compound, case, functional, remark, result
"(101) face of α-cristobalite SiO2, hydroxylated with 4.9 single silanols per nm², then loaded with 2.5 HCl per nm²", "one impact of a neutral 50 eV Ar atom, incident along the normal, aimed at a point 0.1 Å from the highest Si atom, on a line that passes 1.16 Å from H 0.5 Å above the top and 0.81 Å from O 0.1 Å below the top, slab at 0 K, depths below the host's highest atom, negative above it", r2SCAN molecular dynamics, "one trajectory, not a mean", potential energy change ΔV at 22.9 fs along the trajectory 11.24 eV; potential energy change ΔV at 28.7 fs along the trajectory 8.02 eV; potential energy change ΔV at 75.3 fs along the trajectory 28.92 eV; potential energy change ΔV at 126.3 fs along the trajectory 27.27 eV; potential energy change ΔV at 180.5 fs along the trajectory 22.58 eV; potential energy change ΔV at 254.9 fs along the trajectory 20.73 eV
H-passivated Si0.5Ge0.5(100)-2×1 (one H on every dimer atom) after an uptake of 2.4 HCl/nm², "recoil ejection of H from the surface, outward normal impulse on the hydrogen atom, bound to 1 surface germanium atom and recessed 1.84 Å from the highest atom, recoil energy 3.322 eV, one trajectory in a 1.22 nm² cell at 0 K", r2SCAN molecular dynamics, -, potential energy change ΔV at 2.26 fs along the trajectory 1.03 eV; potential energy change ΔV at 5.28 fs along the trajectory 2.31 eV; potential energy change ΔV at 9.81 fs along the trajectory 2.83 eV; potential energy change ΔV at 16.26 fs along the trajectory 3.04 eV; potential energy change ΔV at 24.59 fs along the trajectory 3.13 eV
"Si(111), with one H on each top Si atom, after 5.2 exchanges per nm² of H for Cl", "one impact of a neutral 25 eV Ar atom, incident along the normal, aimed at a point 0.1 Å from the highest Si atom, on a line that passes 0.10 Å from H 1.5 Å above the top and 0.10 Å from Si at the top, slab at 0 K, depths below the host's highest atom, negative above it", r2SCAN molecular dynamics, "one trajectory, not a mean", potential energy change ΔV at 1.2 fs along the trajectory -0.02 eV; potential energy change ΔV at 7.1 fs along the trajectory 0.08 eV; potential energy change ΔV at 13 fs along the trajectory 0.97 eV; potential energy change ΔV at 19 fs along the trajectory 4.81 eV; potential energy change ΔV at 22.2 fs along the trajectory 7.42 eV; potential energy change ΔV at 26.2 fs along the trajectory 4.22 eV
bare monoclinic HfO2(-111), "one impact of a neutral 50 eV Kr atom, incident along the normal, on a line that passes 0.80 Å from O 1.2 Å below the top and 1.59 Å from Hf 1.2 Å below the top, slab at 0 K, depths below the host's highest atom, negative above it", r2SCAN molecular dynamics, "one trajectory, not a mean", potential energy change ΔV at 534.1 fs along the trajectory 16.27 eV
bare Al(100), "recoil ejection of Al from the surface, kick along the outward normal to the Al atom, which has 12 Al-Al bonds to the surface and lies 2.03 Å below the highest atom, 1.27 nm² cell at 0 K, one trajectory after a recoil of 12.36 eV", r2SCAN molecular dynamics, -, potential energy change ΔV at 118.74 fs along the trajectory 8.20 eV; potential energy change ΔV at 135.32 fs along the trajectory 8.74 eV
"initially bare β-Si3N4(10-10), then modified (2 N replaced by 3 O: 3.0 per nm²)", "recoil ejection of SiO from the surface, kick along the outward normal to the group SiO as a whole with ligands that it shared with its neighbours, which has 1 Si-N, 2 Si-O and 1 O-Si bonds to the surface and whose Si lies 1.04 Å below the highest atom, 1.32 nm² cell at 0 K, one trajectory after a recoil of 20.83 eV", r2SCAN molecular dynamics, -, potential energy change ΔV at 83.52 fs along the trajectory 14.36 eV; potential energy change ΔV at 108.26 fs along the trajectory 14.70 eV
"O-dosed single-layer MoS2, 5.7 O per nm²", "recoil ejection of S from the surface, kick along the outward normal to the S atom, which has 2 S-Mo and 1 S-S bonds to the surface and lies 4.55 Å below the highest atom, 1.40 nm² cell at 0 K, one trajectory after a recoil of 6.802 eV", r2SCAN molecular dynamics, -, potential energy change ΔV at 8.56 fs along the trajectory 1.15 eV; potential energy change ΔV at 18.58 fs along the trajectory 2.89 eV; potential energy change ΔV at 28.56 fs along the trajectory 3.86 eV; potential energy change ΔV at 42.61 fs along the trajectory 4.48 eV; potential energy change ΔV at 58.8 fs along the trajectory 4.72 eV; potential energy change ΔV at 76.29 fs along the trajectory 4.63 eV
F/Mo(110) at a coverage of 3.6 atoms/nm², "recoil ejection of MoF from the surface, MoF kicked as a unit along the outward surface normal, shared ligands included, bound by 10 Mo-Mo and 2 F-Mo bonds, Mo 1.43 Å below the topmost atom, 0.84 nm² supercell, T = 0 K, one 9.093 eV recoil trajectory", r2SCAN molecular dynamics, -, potential energy change ΔV at 147.11 fs along the trajectory 7.62 eV; potential energy change ΔV at 194.71 fs along the trajectory 7.86 eV; potential energy change ΔV at 260.09 fs along the trajectory 8.17 eV